Simulation summary

Q: What does HISS give for interstitial C in alpha-quartz SiO2 (P3221) (net spin 0 μB at charge +2 and 1 μB at charge +1) (remark: the same atoms are lower as another defect; one charge is never the lowest (negative U); the carrier changes its orbital on the way; one vibration describes it poorly; such barriers missed their lab check, and real ones can be far lower)?
A: The ΔE<sub>b</sub> for hole capture, q = +1 (classical, from potential energy curves along the configuration coordinate) is 0.12 eV and the Marcus barrier for hole capture in charge state +1 is 0.01 eV.

Task: estimate the r2SCAN meta-GGA result for In on Ga's site next to a vacancy of N in wurtzite GaN (P63mc) (net spin 0 μB at charge +3 and 1 μB at charge +2) (remark: one charge would lose its carrier to a band; from an extrapolated curve; such barriers missed their lab check, and real ones can be far lower).
Answer: classical electron capture barrier at charge +3 from the configuration coordinate diagram 1.18 eV, Marcus electron-capture barrier, q = +3 1.71 eV and Marcus barrier for hole capture in charge state +2 0.53 eV

Q: What does r2SCAN meta-GGA give for interstitial H next to interstitial O in diamond cubic Si (Fd-3m) (net spin 0 μB at charge +1 and 1 μB at charge 0) (remark: one charge is never the lowest (negative U); from an extrapolated curve; such barriers missed their lab check, and real ones can be far lower)?
A: The classical electron capture barrier at charge +1 from the configuration coordinate diagram is 0.10 eV and the ΔE<sub>b</sub> for hole capture, q = 0 (classical, from potential energy curves along the configuration coordinate) is 0.81 eV.

Q: What does HISS give for Ge on Zr's site in monoclinic ZrO2 (P21/c) (net spin 0 μB at charge 0 and 1 μB at charge -1) (remark: one charge is never the lowest (negative U); from an extrapolated curve; such barriers missed their lab check, and real ones can be far lower)?
A: The classical electron capture barrier at charge 0 from the configuration coordinate diagram is 0.07 eV and the Marcus electron-capture barrier, q = 0 is 0.04 eV.